Simulation summary

When NaAgI$_6$ (P$\bar{1}$) is calculated with r²SCAN+SOC (remark: doubtful), the direction-averaged hole mass m$_h$ (harmonic mean) is 0.558 m0.

We ran r²SCAN+D3(BJ) on Bi$_4$S$_3$Te$_3$ (Cm) (+1.5% biaxial strain in the (0001) plane) and found that its direction-averaged hole mass m$_h$ (harmonic mean) is 1.332 m0, its strain energy is 3.554 meV/atom and its ⟨σ$_∥$⟩ (tension positive) is 1.249 GPa.

When Li$_2$InICl$_2$ (I$\bar{4}$2m) is calculated with LDA (remark: doubtful), the direction-averaged hole mass m$_h$ (harmonic mean) is 1.170 m0.

When RbKSe$_5$ (Cm) is calculated with vdW-DF-C09, the direction-averaged hole mass m$_h$ (harmonic mean) is 0.408 m0.

We ran HSE06 on Ag$_2$MgSiO$_4$ (I$\bar{4}$) (at 4 GPa) (remark: doubtful) and found that its direction-averaged hole mass m$_h$ (harmonic mean) is 2.171 m0.

When SrSnTi$_2$O$_6$ (R3) is calculated with LDA+U, the direction-averaged hole mass m$_h$ (harmonic mean) is 0.993 m0.

When MgSn$_2$O$_3$ (C2/m) (-3% biaxial strain in the (001) plane, other dimensions held) is calculated with rev-vdW-DF2, the direction-averaged hole mass m$_h$ (harmonic mean) is 0.909 m0, the strain energy is 15.31 meV/atom and the ⟨σ$_∥$⟩ (tension positive) is -4.839 GPa.

When rock-salt ZnO (Fm-3m) (-0.5% uniaxial strain along [111]) is calculated with TASK (remark: doubtful), the direction-averaged hole mass m$_h$ (harmonic mean) is 0.795 m0. As measured, unstrained ZnO (wurtzite, P63mc) has a hole mass of 0.59 m_e (single value).

When Si$_2$H$_2$Cl$_4$ (P2$_1$/c) (+0.5% uniaxial strain along [001]) is calculated with MS-PBEl (remark: doubtful), the direction-averaged hole mass m$_h$ (harmonic mean) is 6.963 m0.

We ran PBEsol on NaK5P2 (P3m1) (remark: doubtful: the gap is so narrow that the bands may be inverted) and found that its direction-averaged hole mass m$_h$ (harmonic mean) is 1.716 m0.

We ran PBEsol on LiO$_2$I (C2/c) (remark: doubtful: the gap is so narrow that the bands may be inverted) and found that its direction-averaged hole mass m$_h$ (harmonic mean) is 0.566 m0.

We ran HSE06 on Ag$_2$POF$_5$ (Imm2) (on the lattice of Ag2AsOF5) (remark: doubtful) and found that its direction-averaged hole mass m$_h$ (harmonic mean) is 7.677 m0.

When SbTlF$_6$ (R$\bar{3}$) is calculated with revTPSS (remark: doubtful), the direction-averaged hole mass m$_h$ (harmonic mean) is 8.252 m0.

We ran PBEsol on Al4SiC4 (P63mc) (-3% biaxial strain in the (0001) plane) and found that its direction-averaged hole mass m$_h$ (harmonic mean) is 1.014 m0, its strain energy is 33.45 meV/atom and its ⟨σ$_∥$⟩ (tension positive) is -16.15 GPa.

When MgGa$_2$O$_4$ (Pnma) is calculated with PBEsol (remark: doubtful), the direction-averaged hole mass m$_h$ (harmonic mean) is 5.141 m0.

When Nb$_2$SbO$_7$F (Cmmm) (+3% biaxial strain in the (001) plane) is calculated with PBEsol, the direction-averaged hole mass m$_h$ (harmonic mean) is 2.444 m0, the strain energy is 32.78 meV/atom and the ⟨σ$_∥$⟩ (tension positive) is 13.83 GPa.

When CsTaCl6 (F-43m) is calculated with r2SCAN (remark: doubtful), the direction-averaged hole mass m$_h$ (harmonic mean) is 2.425 m0.

We ran r²SCAN+D3(BJ) on stibnite Sb2S3 (Pnma) (-1.5% biaxial strain in the (100) plane) and found that its direction-averaged hole mass m$_h$ (harmonic mean) is 0.784 m0, its strain energy is 3.237 meV/atom and its ⟨σ$_∥$⟩ (tension positive) is -1.393 GPa.

When CsRb3P2I10 (Pmm2) is calculated with r2SCAN, the direction-averaged hole mass m$_h$ (harmonic mean) is 1.851 m0.

When InLiO$_2$ (P6$_3$/mmc) is calculated with PBEsol (remark: doubtful), the direction-averaged hole mass m$_h$ (harmonic mean) is 1.766 m0.

We ran HSE06 on Li$_3$NbO$_4$ (I$\bar{4}$2m) (on the lattice of Li3VO4) (remark: doubtful) and found that its direction-averaged hole mass m$_h$ (harmonic mean) is 2.203 m0.

We ran r²SCAN+D3(BJ) on C$_8$H$_6$I$_4$ (P$\bar{1}$) (at 4.5 GPa) and found that its direction-averaged hole mass m$_h$ (harmonic mean) is 0.811 m0.

We ran r2SCAN on Ga$_4$Al$_3$Sb$_4$As$_3$ (Imm2) and found that its direction-averaged hole mass m$_h$ (harmonic mean) is 0.145 m0, its arithmetic mean of the Voigt and Reuss shear moduli is 37.58 GPa, its VRH Young's modulus is 93.49 GPa, its polycrystalline Poisson's ratio ν (Hill average) is 0.244 and its Vickers hardness (empirical model) is 5.674 GPa.

When CdZn$_2$Se$_2$Te (P3m1) (on the lattice of MgZn2Se2Te) is calculated with TASK, the direction-averaged hole mass m$_h$ (harmonic mean) is 0.402 m0.

When NaSeO2F (P21/m) is calculated with HSE06 (remark: doubtful), the direction-averaged hole mass m$_h$ (harmonic mean) is 6.032 m0.

We ran PBEsol on Cu2ZnZrSSe3 (P1) and found that its direction-averaged hole mass m$_h$ (harmonic mean) is 0.574 m0.

When ZrMo$_2$O$_8$ (C2/m) is calculated with r2SCAN, the direction-averaged hole mass m$_h$ (harmonic mean) is 2.248 m0.

When Sr$_2$SbI (R$\bar{3}$m) is calculated with TASK, the direction-averaged hole mass m$_h$ (harmonic mean) is 0.740 m0.

When SnCl2O3S2 (P3121) is calculated with r²SCAN+D3(BJ), the direction-averaged hole mass m$_h$ (harmonic mean) is 1.149 m0.

We ran optB88-vdW on YOBr (P4/nmm) and found that its direction-averaged hole mass m$_h$ (harmonic mean) is 0.999 m0.

When C$_{25}$H$_{23}$NO (C2) is calculated with rVV10 (remark: doubtful), the direction-averaged hole mass m$_h$ (harmonic mean) is 3.938 m0.

When C5FeO5 (C2/c) (at 8 GPa) is calculated with optB86b-vdW (remark: doubtful), the direction-averaged hole mass m$_h$ (harmonic mean) is 3.068 m0.